Within RPBE, Li diffusion along the Σ11 (113)[1-10] symmetric tilt grain boundary in fcc Rh (remark: the same calculation in r2SCAN missed its lab check) is found to have an E_m of the substitutional Li–Rh vacancy pair along [11̄0] of 0.99 eV, an E_m of the substitutional Li–Rh vacancy pair along [332̄] of 1.66 eV, an E_m^[11̄0] (Li interstitial/interstitialcy) of 1.88 eV and an E_m^[332̄] (Li interstitial/interstitialcy) of 1.96 eV.

Ca on Al's site next to F on O's site in alpha-Al2O3 (R-3c) (charge -1, spin 1/2, about C1 symmetry, nucleus: Ca with 5 O at 2.08 to 2.36 Å and 1 F at 2.09 Å, part of the defect, 3.23 Å from the atom with the most spin) was studied in hybrid DFT (HSE06) (remark: this charge is never the stable one), where its C_Q(⁴³Ca) equals -5.54 MHz, its asymmetry of the EFG tensor equals 0.67, its spin-up minus spin-down electron count in the atom's Voronoi cell equals 0.117 electrons, its atomic s spin population ρ_s (PAW sphere) equals 0.024 electrons, its PAW-sphere p spin population of the atom equals 0.006 electrons and its integrated d spin density inside the atomic PAW sphere equals 0.046 electrons.

Within hybrid DFT (HSE06), substitutional Ga on an Si site near the amorphous SiO₂/amorphous InGaZnO₄ interface (at a depth of 0.1 Å in amorphous SiO₂ from interface 1, 4-fold coordinated by O) (remark: one site in one model; this method missed its lab check) is found to have an ε(0/-1) − E_VBM, a-InGaZnO₄ of 1.06 eV, a (0/-1) charge transition level below the CBM of amorphous InGaZnO₄ of 1.56 eV, an ε(0/-1) − E_VBM, a-SiO₂ of 1.45 eV and a (0/-1) charge transition level below the CBM of amorphous SiO₂ of 6.02 eV.

A neutral Mg atom on Al's site in bare (112̄0) face of AlN (cell area 1.07 nm²) was studied in r2SCAN+rVV10, where its mean length of the Mg atom's bonds to the host (in the top atomic layer) equals 2.02 Å, its mean length of the Mg atom's bonds to the host (in the second atomic layer) equals 2.04 Å, its mean length of the Mg atom's bonds to the host (in the fourth atomic layer) equals 2.04 Å and its mean length of the Mg atom's bonds to the host (in the fifth atomic layer) equals 2.04 Å.

Interstitial tungsten in GaAl₃P₄ (P4̄3m) (chemically ordered alloy) was studied in r2SCAN with HSE06 band edges (remark: a lower state may be missing; spin-orbit coupling matters here, and is left out; less sure for a partly filled d or f shell), where its (2+/+) level relative to the valence band maximum equals 0.67 eV, its (2+/+) level's depth below the conduction band minimum equals 1.64 eV, its (+/0) level relative to the valence band maximum equals 1.27 eV and its (+/0) level's depth below the conduction band minimum equals 1.04 eV.

magnesium and titanium co-doped AlN, hexagonal BN-like polymorph with planarity enforced, 8.33% and 8.33% of cation sites respectively (-1% biaxial strain relative to the wurtzite phase's (0001) plane, one Al₄₀Mg₄Ti₄N₄₈ SQS cell) was studied in HSE06 on r2SCAN+rVV10 geometries (remark: this method missed its lab check), where its calculated energy gap (counting any defect levels) equals 2.24 eV.

A C atom (bonded to H, C and 2 Co) of intact adsorbed dicobalt hexacarbonyl tert-butylacetylene on structurally distorted (100)-oriented cubic TaN with a bare surface (coverage 0.65 × 10¹⁴ cm⁻²) was studied in r2SCAN+rVV10 (remark: the thin slab distorts; the surface is metastable, as it has a lower form; a lower magnetic state wasn't used; partly dissociated, with a bond stretched by over 18%), where its interatomic distance between bonded C and H atoms equals 1.08 Å, its d(C–C) equals 1.32 Å, its shortest C-Co bond distance equals 2.00 Å, its maximum bond distance r_max(C–Co) equals 2.01 Å and its height h above the top non-H atom of the adsorbate-free slab equals 3.6 Å.

Within DD-PBE0 on HSE06 geometries, technetium at the gallium position in monoclinic Ga₂O₃ (charge +3, spin 1/2, on the Ga site with 4 O at a mean 1.84 Å, about Cs symmetry, nucleus: Ga with 6 O at 1.87 to 2.18 Å, 3.35 Å from the atom with the most spin) is found to have a ⁶⁹Ga quadrupolar coupling constant C_Q of 8.59 MHz and a spin-up minus spin-down electron count in the atom's Voronoi cell of 0.002 electrons.

Cr on Ti's site in anatase TiO2 (I41/amd) (charge 0, spin 1, about C2v symmetry, nucleus: Ti with 6 O at 1.94 to 1.98 Å, 3.75 Å from the atom with the most spin, mean of 2 alike) was studied in hybrid DFT (HSE06) (remark: hardly checked against measurements for such a metal), where its ⁴⁷Ti Fermi contact term a_iso equals 0.74 MHz and its axial component of the ⁴⁷Ti hyperfine tensor, (A∥ − a_iso)/2 equals -0.07 MHz.

Within optB88-vdW//rev-vdW-DF2, the reaction Ir(C2H4)2(Cp)* → Ir(C2H4)2* + (Cp)* on Ir(111) precovered with 5.6 NH per nm² (1.61 nm² cell) (remark: the same calculation in rev-vdW-DF2 missed its lab check on clean surfaces' barriers; counts from the reactant's rearranged layer; the search may have missed a lower arrangement of the layer; a lower path, on which other bonds change too, may exist; the saddle is mainly another motion than the bond's breaking) is found to have a transition-state energy relative to the gas-phase reactant of 0.64 eV.

Within hybrid DFT (HSE06), the boron-hafnium pair (B(Si)–Hf(Si)) in beta-Si₃N₄ (lowest-energy configuration for each charge state) (remark: the supercell may bias an open shell's anisotropy; it may have changed its form; not checked against measurements) is found to have a (0/-1) charge transition level above the VBM at +2% biaxial strain in the (001) plane of 0.848 eV.

solid Ga(C5H7O3)3 (C5H7O3 has SMILES COC(=O)C=C(C)[O-]) (hypothetical molecular crystal, P1̄, primitive cell containing 2 f.u., structure prototype: the Al analog) was studied in r2SCAN-D4//rev-vdW-DF2 (remark: the same calculation in rev-vdW-DF2 missed its lab check on differences between like compounds; melting and decomposition are ignored; this method overstates metal-organics' vapor pressures, on average over tenfold; a very soft mode may overstate the entropy and pressure), where its common logarithm of the equilibrium vapor pressure in Pa at 25 °C equals -2.6, its common logarithm of the equilibrium vapor pressure in Pa at 75 °C equals 0.7, its common logarithm of the equilibrium vapor pressure in Pa at 125 °C equals 3.1, its common logarithm of the equilibrium vapor pressure in Pa at 175 °C equals 5.0 and its sublimation point at 1 Torr equals 376 K.